Calculated properties

Hg6S2SeTe3 (space group P3m1, no. 156) was studied in SevenNet-l3i5 (machine-learned potential), where its lowest zone-center optical phonon frequency (negative if imaginary) equals 12.32 cm-1.
In4GaAs4Bi (space group R3m, no. 160) was studied in PET-OMAD-S (machine-learned potential), where its lowest zone-center optical phonon frequency (negative if imaginary) equals 25.49 cm-1.